First-principles data

[r2SCAN ΔSCF on r2SCAN+rVV10 geometries] clean α-Al2O3(0001) surface, Al atom (in CH3Al; bonded to C, and to 3 O of the surface) of reacted AlMe3 (split into CH3Al (on O) and 2 × CH3 (on Al)), adsorbed at an areal density of 0.73/nm² (remark: not checked against measurements; other products may be lower): Al 2p3/2 binding energy shift relative to Al bonded to 3 C in gas-phase trimethylaluminum = -0.47 eV, initial-state part of the Al 2p3/2 shift (relative to Al bonded to 3 C in gaseous AlMe3) = 0.56 eV, final-state (screening) part of the Al 2p3/2 shift (relative to Al bonded to 3 C in gaseous AlMe3) = -1.03 eV
[HSE06 ΔSCF on r2SCAN+rVV10 geometries] pristine AlN(10-10), surface Al atom (bonded to 3 N, and to N of the adsorbate; 0.1 Å below the adsorbate-free surface's top heavy atom) beside intact adsorbed aniline, adsorbed at an areal density of 1.08/nm² (remark: its lab check passed, but had no case like this): XPS chemical shift of Al 2p3/2 from the substrate component = 0.35 eV